Calculated properties

Mg3ZnSeSTe2 (#25), 1 + 1 superlattice; HSE06; S–neighbour distance averaged over the 4 closest atoms 2.493 Å